a-InGaZnO$_{4}$ at a low density of 4.75 g/cm³, O atom (bonded to 1 Ga and 2 Zn; 3.12 Å from the defect) at an O vacancy holding one H (charge +1; as H on metal; the missing O was bonded to 1 In, 1 Ga and 1 Zn; nearest metals Zn at 1.8 Å, Ga at 2.2 Å, In at 2.2 Å, Ga at 3.2 Å and Zn at 3.7 Å) / r²SCAN (remark: such values missed their lab check; a learned potential made the glass) / ¹⁷O NMR quadrupolar coupling parameter C_Q: 5.81 MHz / EFG asymmetry parameter η: 0.20